At the HSE06 level, ZnAg6Al (No. 187) (remark: doubtful: it includes the strain energy of another functional's geometry) shows an E_form of -0.04 eV per atom.

According to LDA, Sn4Ge7Pb (No. 156) (remark: doubtful: it includes the strain energy of another functional's geometry) has an E_form of 0.13 eV per atom.

According to HSE06, Pt2CuGa (No. 139) (remark: doubtful: it includes the strain energy of another functional's geometry) has an E_form of -0.65 eV per atom.

At the r2SCAN+rVV10 level, Ni2CuGa (No. 123) shows an E_form of -0.27 eV per atom.

According to PET-OMat-S (machine-learned potential), CoAlRuCu (No. 139) has an E_form of -0.17 eV per atom.

At the LAK level, Pd2AuIn (No. 123) shows an E_form of -0.44 eV per atom.

At the optB88-vdW level, Ra4Sr2Se3S3 (C2) (remark: doubtful: it includes the strain energy of another functional's geometry) shows an E_form of -2.15 eV per atom.

At the MACE-MPA-0 (machine-learned potential) level, BaSr3Ti4O12 (P4/mmm) shows an E_form of -3.28 eV per atom.